{"formula": "tetragonal strontium molybdate(VI)", "case": "under biaxial strain of -0.75% in the (001) plane", "xc": "DFT (LDA)", "calculated band gap [eV]": 3.71}
{"formula": "Ba2TcH7", "sg": "Cm", "case": "applied [001]–[010] shear of +2.25%", "xc": "B1WC", "calculated band gap [eV]": 2.68}